Simulation summary

- amorphous Ga-Zn oxide (Ga:Zn = 5:1), O atom (neighbours Ga at 1.87 Å (which has 5 O), Ga at 1.95 Å (6 O), Ga at 1.98 Å (5 O), Ga at 2.34 Å (4 O); 3.74 Å from the defect) at an O vacancy (charge 0; the missing O was bonded to 3 Ga; nearest metals Ga at 1.5 Å, Ga at 1.6 Å, Ga at 2.2 Å, Ga at 3.1 Å and Zn at 3.5 Å): r2SCAN with half a core hole (remark: such values missed their lab check; a learned potential made the glass) O K-edge XAS onset shift vs. the same atom in the defect-free structure -0.58 eV, shift of the intensity-weighted mean energy of the O K-edge absorption vs. the same atom with the defect absent -0.33 eV